monoclinic Ge₂HfTe₈Ti (Cm, #8), nanosheet, 2 layers by optB88-vdW -> electron affinity χ 4.44 eV
cementite-type PPd₃(010) slab, 7.4 Å film by GGA-PBEsol -> avg. NN distance r_NN 2.281 Å, vertical distance between the film's topmost and bottommost nuclei 5.971 Å, minimum interatomic distance 2.267 Å
YAl4N5 (R-3m), C substituting for N (site 1 of 3), 5% C by GGA-PBEsol (remark: doubtful: the moment doesn't fit the electron count, so bands are partly filled on this k-mesh) -> total magnetic moment per cell 0.541 μ_B, maximum site-projected spin moment 0.133 μ_B
orthorhombic Ge₂PtZr(100) slab (Pmn2₁, #31), 6.1 Å film by PET-OMat-S (machine-learned potential) -> surface energy σ 1.13 J m⁻²
W2S3Se (Pm), sheet, 2 layers by vdW-DF (remark: doubtful) -> ionization potential (IP) 5.85 eV
tetragonal CoCu₂Ni (I4̄m2, #119), point defect Fe(Co), 12.5% Fe by r²SCAN -> density of states N(E) averaged over approximately E_F ± 0.4 eV 0.725 states/eV per atom, spin polarisation near the Fermi level -58.19 %, total magnetic moment per cell 19.7 μ_B, maximum site-projected spin moment 3.129 μ_B
tetragonal GeO₄Sn(001) slab (P4̄2₁m, #113), 18.3 Å film by AM05 (remark: doubtful: it includes the strain energy of another functional's geometry) -> surface energy σ 2.16 J m⁻²
orthorhombic Hf₃MoN₄ (Pmn2₁, #31) by LDA -> mass per unit volume 13.03 g/cc, avg. NN distance r_NN 2.209 Å, cell parameter a 5.693 Å, b-axis lattice constant 5.969 Å, unit-cell parameter c 5.157 Å, mean separation ⟨d⟩ between hafnium and its 6 closest neighbors 2.238 Å